First-principles data

Compound, Symmetry, Case, Theory, Remark, Lowest Γ-point phonon frequency excluding acoustic modes (imaginary reported as negative) [cm-1]
Zr3S4Te2, P-3m1, at 3 GPa, rVV10, -, 27.32
TaIr2Cu, "I4/mmm, #139", +1.6% biaxial strain in the (001) plane, DFT-PBEsol, -, 138.7
CsSnGaF6, "P1, #1", -2.4% uniaxial strain along [001], CAM-B3LYP, doubtful: this method may have relaxed the cell to another structure than the given one, 20.55
ScPOTeSe2, "P1, #1", -, SevenNet-l3i5 (machine-learned potential), -, 42.94